Simulation summary

a vacancy of Ru in amorphous Ru37Ta37N26, mean over sites
functional: PBEsol on r2SCAN geometries
remark: not checked against measurements; a learned potential made the glass; only 2 sites gave a value; sites were chosen for an easy hop of the host's atom
barrier for a neighbouring Ru atom to hop in: 1.39 eV

a vacancy of Ru in amorphous Ru70Ta30, mean over sites
functional: DFT-r2SCAN
remark: not checked against measurements; a learned potential made the glass; sites were chosen for an easy hop of the host's atom
barrier for a neighbouring Ru atom to hop in: 0.48 eV

amorphous Ru<sub>46</sub>W<sub>28</sub>N<sub>26</sub> with one ruthenium atom removed, average over sites
functional: DFT-r2SCAN
remark: not checked against measurements; a learned potential made the glass; only 2 sites gave a value; sites were chosen for an easy hop of the host's atom
barrier for a neighbouring Ru atom to hop in: 0.90 eV

amorphous Ru<sub>50</sub>Zr<sub>50</sub> with one ruthenium atom removed, average over sites
functional: DFT-r2SCAN
remark: not checked against measurements; a learned potential made the glass; sites were chosen for an easy hop of the host's atom
barrier for a neighbouring Ru atom to hop in: 1.00 eV

amorphous Ru<sub>72</sub>B<sub>28</sub> with one ruthenium atom removed, average over sites
functional: PBEsol on r2SCAN geometries
remark: not checked against measurements; a learned potential made the glass; sites were chosen for an easy hop of the host's atom
barrier for a neighbouring Ru atom to hop in: 0.77 eV